With rev-vdW-DF2, we obtain for MoOF2 adsorbed on Mo(110) (remark: some starts fell apart, so it may be short-lived) a shortest bond from adsorbate Mo to surface Mo of 2.51 Å, a shortest bond from adsorbate F to surface Mo of 2.25 Å, a shortest bond from adsorbate O to surface Mo of 2.09 Å, a longest Mo-F bond length within the adsorbate of 1.98 Å and a Mo-O bond length within the adsorbate of 2.08 Å.